Simulation summary

| Compound | Space group | Case | Theory | Bader charge of the Sr atom (defect charge 0) [e] |
|---|---|---|---|---|
| wurtzite CdSe | #186 | Sr at the Cd position | r2SCAN+rVV10 | 1.51 |